α-Al2O3 (space group R-3c), Cl at the O position complexed with a native O interstitial, charge 0, spin 1/2, about C1 symmetry, nucleus: Cl with 4 Al at 2.16 to 2.31 Å, part of the defect, 3.12 Å from the atom with the most spin by hybrid DFT (HSE06) (remark: this charge is never the stable one; the isotropic part lacks core polarization; in a test radical the isotropic part was over 25% off the all-electron value) → ³⁵Cl isotropic hyperfine coupling constant -2.84 MHz, axial part b of the chlorine-35 hyperfine interaction (where A∥ = a + 2b) 0.15 MHz